With r2SCAN+rVV10, we obtain for Mo(110) + 28.6 H/nm² (adsorbed on the bare surface) (0.84 nm² cell) (remark: a rebuilt layer, which a real surface needn't reach; from a provisional projection) a mean ICOHP per H–Mo bond, added H with 2 Mo neighbours of -2.18 eV and an avg. H-Mo bond order from ICOBI, added H on 2 Mo of 0.35.